Calculated properties

monoclinic zirconia in P21/c, pair made of tantalum incorporated on the zirconium sublattice and scandium incorporated on the zirconium sublattice, charge -1, spin 1/2, about C1 symmetry, nucleus: Ta with 7 O at 2.02 to 2.24 Å, part of the defect and with the most spin; HSE06; ∫(ρ↑ − ρ↓) dV over the atom's Voronoi cell: 0.655 electrons; s-orbital spin population in the atom's PAW sphere: 0.078 electrons; site-projected net spin of p character (PAW sphere): 0.001 electrons; Nd↑ − Nd↓ in the atom's PAW sphere: 0.650 electrons; f component of the site's PAW-sphere spin magnetisation: 0.001 electrons
non-crystalline GeS2, one HF molecule; transition-state theory on r2SCAN+rVV10 (remark: not checked against measurements; a learned potential made the glass; uncertain by an order of magnitude or more; a real film may be far more permeable); log10 permeability in mol/(m s Pa) at 200 °C (dilute-gas limit, median of 5 cells): -14.0; log10 permeability in mol/(m s Pa) at 400 °C (dilute-gas limit, median of 5 cells): -14.2
hydroxylated anatase TiO2(001) surface (4.7 terminal OH/nm²), F atom (bonded to Mo, and to Ti of the surface; F-Mo 2.06 Å, F-surface Ti 2.07 Å) of intact adsorbed MoF6, coverage 0.78 × 10¹⁴ cm⁻²; HSE06 ΔSCF on r2SCAN+rVV10 geometries (remark: its lab check passed, but had no case like this; the real surface's full reconstruction is left out; at best metastable, as a reacted form is lower); EB(F 1s) (adsorbate-free surface E_vac = 0, calibrated to one experimental line): 690.69 eV
clean Mo(110) surface, C atom (bonded to 3 C, and to Mo of the surface) of intact adsorbed (2,4-dimethylpentadienyl)(ethylcyclopentadienyl)ruthenium, coverage 0.89 × 10¹⁴ cm⁻²; r2SCAN on r2SCAN+rVV10 geometries (remark: partly dissociated, with a bond stretched by over 18%); atoms-in-molecules (AIM) charge on C in the ground state: -0.15 e; atoms-in-molecules (AIM) charge on C with the core vacancy present and its charge counted: -1.08 e; ΔN_Bader of the adsorbate (core-hole state minus ground state, overestimates charge transfer): 0.87
a-SiO2 at a surface coverage of 4.1 OH/nm², reaction O-H* + SiH3Cl → O-SiH3* + HCl (first ligand exchange), 1.45 nm² surface cell; transition-state theory on r2SCAN+rVV10 (remark: this method missed its lab check on barriers; one patch of a glass that a learned potential made); base-10 logarithm of the forward reaction rate constant (s⁻¹) from the adsorbed complex at 300 °C: 2.6; base-10 logarithm of the forward reaction rate constant (s⁻¹) from the adsorbed complex at 400 °C: 3.8
layered hexagonal AlN alloyed with Zn and Si (16.7% and 16.7% of the cation sublattice, respectively), flat layers imposed, wz (0001) in-plane lattice, ε∥ = -1%, 1 SQS, Al32Zn8Si8N48; r2SCAN+rVV10; mean net Bader charge of Al: 2.52 e; mean net Bader charge of Zn: 1.12 e; mean net Bader charge of Si: 3.15 e; mean net Bader charge of N: -2.39 e
wurtzite AlN in P63mc, C on N's site next to a vacancy of Al, net spin 0 μB at charge 0 and 1 μB at charge -1, in a metastable form at charge -1; HSE06 (remark: it has rearranged away from the named sites; one charge is never the lowest (negative U); the same atoms are lower as another defect; such energies were too low in their lab check); vertical emission energy for radiative capture of an electron by the defect in charge state 0: 0.63 eV; optical ionization energy (vertical) for electron detrapping from charge -1: 2.46 eV; vertical emission energy for radiative hole capture at charge state -1: 3.13 eV; optical ionization energy (vertical) for hole detrapping from charge 0: 4.97 eV
Y2O3(111) (bixbyite, Ia-3, clean surface), etch step *OH + *OH → *O + H2O(g) (H2O forming from OH and a neighbouring OH; once the site has reacted with 2 HCl), 1.94 nm² supercell; HSE06-D3(BJ)//r2SCAN+rVV10 (remark: not checked against measurements; a better way to the gas may need less); desorption energy of the gas-phase product: 1.30 eV
amorphous In2O3, O atom (bonded to 4 In; 3.29 Å from the defect) at an O vacancy holding one H (charge +1; as H on metal; the missing O was bonded to 4 In; nearest metals In at 2.2 Å, In at 2.3 Å, In at 2.3 Å, In at 2.6 Å and In at 3.9 Å); HSE06 on r2SCAN geometries (remark: such values missed their lab check; a learned potential made the glass); electric quadrupole coupling constant C_Q of the O-17 nucleus: 2.37 MHz
Pb single atom on pristine 1T-phase PtS2 monolayer, free-standing, at the site where it adsorbs; r2SCAN+rVV10; electrons lost by Pb according to Bader charge analysis: 0.90 e; shortest Pb–S interatomic distance: 2.74 angstrom
Ge(111), with one H on each top Ge atom, etch step (*Ge)GeH3 + *Ge-H → *Ge + *Ge + GeH4(g) (GeH4 leaving, with a neighbour's H; once the site has reacted with 2 H2), 1.25 nm² cell; r2SCAN+rVV10; ZPVE correction to the barrier height: -0.08 eV
ClF3 on the hydroxylated (001) facet of monoclinic-phase HfO2 bearing 7.6 bridging OH nm⁻², coverage 0.95 per nm², reacted: split into F2Cl (on Hf and O) and F (on Hf), 1 Cl-F bond opened; rev-vdW-DF2//r2SCAN+rVV10 (remark: not checked against measurements; other products may be lower); reactive adsorption energy relative to the gas-phase molecule (negative = exothermic): -2.25 eV
HfSiO4 in I41/amd, B on Si's site, net spin 1 μB at charge 0 and 0 μB at charge -1; r2SCAN (remark: from an extrapolated curve; such values missed their lab check); relaxation energy in charge state 0, from the equilibrium geometry of charge state -1: 0.61 eV; SHR in charge state 0, from the geometry of charge state -1: 15
clean Rh(111) surface, Cu atom (in C5H7CuO2; bonded to 2 O, and to 3 Rh of the surface) of the adsorbed product of the step Cu(acac)2 → Cu(acac)* + acac*, coverage 1.01 × 10¹⁴ cm⁻²; r2SCAN ΔSCF on r2SCAN+rVV10 geometries (remark: not checked against measurements; the product may have lower forms; less sure for a transition metal in a compound); core-level Cu 2p3/2 binding-energy shift (relative to Cu bonded to 2 O and 2 C in gaseous Cu(hfac)(vtms), after adding the adsorbate-free surface's work function): -3.00 eV; initial-state part of the Cu 2p3/2 shift (relative to Cu bonded to 2 O and 2 C in gaseous Cu(hfac)(vtms), after adding the adsorbate-free surface's work function): -0.17 eV; final-state (screening) part of the Cu 2p3/2 shift (relative to Cu bonded to 2 O and 2 C in gaseous Cu(hfac)(vtms), after adding the adsorbate-free surface's work function): -2.83 eV
SiH3N(CH3)2(ads) → SiH2N(CH3)2(ads) + H(ads) on Me-amd-precovered (1.9 nm⁻²) Ni/Si-terminated NiSi(111), 1.54 nm² cell, Me-amd: N,N'-dimethylacetamidinate; r2SCAN+rVV10//rev-vdW-DF2 (remark: the same calculation in rev-vdW-DF2 missed its lab check on clean surfaces' barriers; the layer rearranges into a higher form than its reference, and a lower one may exist; the search may have missed a lower arrangement of the layer); transition-state energy relative to the gas-phase reactant: -0.79 eV
W_5/m-WO3(001) (clean surface), lowest-energy non-flat-lying structure; r2SCAN+rVV10 (remark: may include a change of the surface itself); smallest W-W separation within the cluster: 2.41 angstrom; nearest-neighbor distance to a surface O atom: 1.84 angstrom; sum of the Bader charges of the cluster atoms: 3.14 e; μ_spin(cluster), Hirshfeld: 1.0 μB; cluster–support adhesion energy, E_adh (gas-phase cluster fixed in the adsorbed geometry as reference, positive for binding): 12.28 eV